Simulation summary

| compound | space group | case | method | remark | result |
|---|---|---|---|---|---|
| monoclinic HfO2 | P21/c | Nb on Hf's site next to a vacancy of O, charge -2, spin 1/2, on the O site with 4 Hf at a mean 2.20 Å, about C1 symmetry, nucleus: Hf with 7 O at 2.04 to 2.28 Å, 3.45 Å from the atom with the most spin | DFT-HSE06 | hardly checked against measurements for such a metal; the isotropic part lacks core polarization | isotropic ¹⁷⁷Hf hyperfine coupling a 15.0 MHz; axial ¹⁷⁷Hf hyperfine coupling b (A∥ = a + 2b) 0.40 MHz |
| diamond-cubic Ge | - | complex formed by B on a lattice site and N on a lattice site, net spin 0 μB at charge 0 and 1 μB at charge -1 | HISS | the pair isn't bound at some charges; such values missed their lab check | relaxation energy (charge 0, from the geometry of charge -1) 0.10 eV; Huang Rhys factor (charge 0, from the geometry of charge -1) 4.5; effective phonon energy (charge 0, along the 0/-1 configuration coordinate) 23 meV; relaxation energy (charge -1, from the geometry of charge 0) 0.08 eV; Huang Rhys factor (charge -1, from the geometry of charge 0) 4.0; effective phonon energy (charge -1, along the 0/-1 configuration coordinate) 21 meV |
| Al3Ru2 | #139 | Os2Al3-type structure, in shear on (010) along [100], other stresses relaxed | DFT-r2SCAN | past the first instability in r2SCAN | volume change (at 24.5% shear strain) 5.0 %; volume change (at 28% shear strain) 6.3 %; volume change (at 31.5% shear strain) 7.8 %; volume change (at 32.4% shear strain) 8.2 %; volume change (at 33.2% shear strain) 8.5 %; volume change (at 34.1% shear strain) 9.0 % |
| InP(110) (clean surface) | - | surface In atom (bonded to 3 P, and to O of the adsorbate; 0.5 Å below the adsorbate-free surface's top heavy atom) beside intact adsorbed H2O, coverage 0.68 per nm² | r2SCAN ΔSCF on r2SCAN+rVV10 geometries | its lab check passed, but had no case like this; its calibration, in a metal, may not carry over | core-level In 3d5/2 binding energy (from the vacuum level of the adsorbate-free surface, calibrated to one measured line) 449.36 eV |
| interfacial Co at coincident Ir(111)/Ti(0001) | - | one solute atom per 1.02 nm², matched at 16:13 surface cells, rotated by 13.9°, Ti strained by 2.7% and 2.7% | RPBE | the same calculation in r2SCAN missed its lab check; an idealized interface, with no sites tried inside the Ti; the interface's composition is only metastable; a lower structure may exist; the conductor would break within itself first | Rice-Wang change in the work of separation per solute atom (negative if embrittling) (solute on the Ir fracture surface) -0.07 eV |
| gaseous Ir(EtCp) | - | name: (ethylcyclopentadienyl)iridium | G0W0@ωB97X-D3(BJ)//ωB97X-D3(BJ) | not checked against measurements | binding energy of occupied level 25 (counted from the highest, with levels of like energy grouped) 24.6 eV; binding energy of occupied level 26 (counted from the highest, with levels of like energy grouped) 27.0 eV |
| the gas-phase dissociative electron attachment e⁻ + InCl2(NMe3) → InCl(NMe3)⁻ + Cl | - | - | CCSD(T)//ωB97X-D3(BJ) | not checked against measurements | thermochemical threshold energy at 0 K 2.25 eV |
| Ge-alloyed polar Pca2₁ Hf0.75Zr0.25O2 with Ge on 6.25% of cation sites | - | stress-free, one quasi-random Hf23Zr7Ge2O64 cell, single domain, axis 1 the long one and 3 along the polarization as counted from fluorite | DFT-PBEsol | not checked against measurements; uncertain, as one strain is very soft | piezoelectric constant d33 -2.0 pm/V; piezoelectric constant d31 -6.9 pm/V; piezoelectric constant d32 -1.9 pm/V; piezoelectric constant d15 -7.2 pm/V; piezoelectric constant d24 9.7 pm/V |